Calculated properties

| crystal | space group | method | remark | result |
|---|---|---|---|---|
| In2O3 | Pnma | HSE06 + SOC | - | Seebeck coefficient S_a of the undoped material at 900 K -815 μV K⁻¹; Seebeck coefficient along b at zero doping and T = 900 K -861 μV K⁻¹; thermoelectric power of the undoped crystal parallel to the c axis at 900 K -872 μV K⁻¹ |
| Ba5Sb2O2 | P4/mmm | r²SCAN + SOC | The undoped crystal's own electrons and holes change the coefficient by 10 μV/K or more up to 10¹⁸ per cm³ at 600 K and up to 10¹⁹ at 900 K, and the second set's often at heavier doping and lower temperature too. Those values hang on the gap, and on giving electrons and holes the same relaxation time. r2SCAN usually makes a gap too narrow. HSE06 gives these bands a gap of 0.68 eV | intrinsic Seebeck coefficient at room temperature 12 μV K⁻¹ |
| triclinic P₂PdSi₃ | P1 | r²SCAN + SOC | The undoped crystal's own electrons and holes change the coefficient by 10 μV/K or more up to 10¹⁸ per cm³ at 300 K, up to 10¹⁹ at 600 K and up to 10²⁰ at 900 K, and the second set's often at heavier doping and lower temperature too. Those values, of which some even have their sign reversed, hang on the gap, and on giving electrons and holes the same relaxation time. r2SCAN usually makes a gap too narrow. HSE06 gives these bands a gap of 0.35 eV | intrinsic Seebeck coefficient at room temperature -29 μV K⁻¹ |
| monoclinic CdC₆O₄Cl₂·3H₂O | C2/c | HSE06 + SOC | - | Seebeck coefficient along the maximum-conductivity direction at zero doping and T = 900 K 873 μV K⁻¹; undoped Seebeck coefficient along the second-best conducting direction at 900 K -958 μV K⁻¹; intrinsic thermopower along the third most conductive direction at 900 K 1122 μV K⁻¹ |
| Ca3Te2S | P-3m1 | HSE06 + SOC | - | Seebeck coefficient S_a of the undoped material at 900 K -110 μV K⁻¹ |
| monoclinic BiS₆Sc₃ | P2₁/m | HSE06 + SOC | - | Seebeck coefficient along the maximum-conductivity direction at zero doping and T = 900 K 238 μV K⁻¹ |
| L21 GeRu₂Ti | - | HSE06 + SOC | - | intrinsic Seebeck coefficient at 600 K 346 μV K⁻¹; intrinsic Seebeck coefficient at 900 K 276 μV K⁻¹ |
| tetragonal La₄N₄OSr | I4/m | HSE06 + SOC | - | intrinsic Seebeck coefficient at 600 K -422 μV K⁻¹; intrinsic Seebeck coefficient at 900 K -341 μV K⁻¹ |
| cubic Ba₂CdO₆U | Fm-3m | r²SCAN + SOC | The undoped crystal's own electrons and holes change the coefficient by 10 μV/K or more up to 10¹⁹ per cm³ at 900 K, and the second set's often at heavier doping and lower temperature too. Those values, of which some even have their sign reversed, hang on the gap, and on giving electrons and holes the same relaxation time. r2SCAN usually makes a gap too narrow. HSE06 gives these bands a gap of 3.32 eV; The electrons are so heavy that they may hop rather than move in bands, which the calculation assumes | intrinsic Seebeck coefficient at 900 K 1032 μV K⁻¹ |
| monoclinic Al₂BaP₂ | P2₁/c | HSE06 + SOC | - | Seebeck coefficient along the maximum-conductivity direction at zero doping and T = 900 K 42 μV K⁻¹ |
| Bi2Sn3Se6 | R-3m | r²SCAN + SOC | The undoped crystal's own electrons and holes change the coefficient by 10 μV/K or more up to 10¹⁹ per cm³ at 300 K, up to 10²⁰ at 600 K and up to 10²⁰ at 900 K, and the second set's often at heavier doping and lower temperature too. Those values hang on the overlap, and on giving electrons and holes the same relaxation time. r2SCAN can close a real gap. HSE06 gives these bands a gap of 0.06 eV | thermoelectric power of the undoped crystal parallel to the c axis at room temperature 174 μV K⁻¹; thermoelectric power of the undoped crystal parallel to the c axis at 600 K 198 μV K⁻¹; thermoelectric power of the undoped crystal parallel to the c axis at 900 K 186 μV K⁻¹ |
| hexagonal Mo₃Se₈W | P-6m2 | r²SCAN + SOC | The undoped crystal's own electrons and holes change the coefficient by 10 μV/K or more up to 10¹⁸ per cm³ at 900 K, and the second set's often at heavier doping and lower temperature too. Those values hang on the gap, and on giving electrons and holes the same relaxation time. r2SCAN usually makes a gap too narrow | intrinsic Seebeck coefficient at 600 K -139 μV K⁻¹; intrinsic Seebeck coefficient at 900 K -62 μV K⁻¹ |
| monoclinic BiSbTe₃ | P2/m | HSE06 + SOC | - | intrinsic Seebeck coefficient at 900 K 28 μV K⁻¹ |
| hexagonal Te₂W | P-6m2 | r²SCAN + SOC | The undoped crystal's own electrons and holes change the coefficient by 10 μV/K or more up to 10¹⁹ per cm³ at 900 K, and the second set's often at heavier doping and lower temperature too. Those values hang on the gap, and on giving electrons and holes the same relaxation time. r2SCAN usually makes a gap too narrow. HSE06 gives these bands a gap of 0.97 eV | thermoelectric power of the undoped crystal parallel to the c axis at 600 K -732 μV K⁻¹; thermoelectric power of the undoped crystal parallel to the c axis at 900 K -563 μV K⁻¹ |
| orthorhombic O₄Pb₃ | Pbam | HSE06 + SOC | - | thermoelectric power of the undoped crystal parallel to the c axis at 900 K -68 μV K⁻¹ |